Computed values

Compound & Symmetry & System & Method & Mean atomic volume [Å³ per atom] \\
\hline
LiMg14Ga & Amm2 & - & PBEsol & 21.6 \\
tetragonal intermetallic Ru$_{2}$Ni & P4/nmm & (100) biaxial strain, ε = -2% & PBEsol & 12.1 \\